Al3PAs2 [P3m1], (11-20) face, 5.9-Å-thick slab
functional: GGA-PBEsol
⟨dNN⟩: 2.397 Å
vertical distance between the film's topmost and bottommost nuclei: 4.502 Å
minimum atomic pair distance r_min: 2.328 Å

tetragonal CrB [I41/amd], (110) face, 4.1-Å-thick slab
functional: GGA-PBEsol
remark: doubtful
work function: 5.15 eV
experimental value: CrB (Cmcm): work function 3.03 eV (298 K)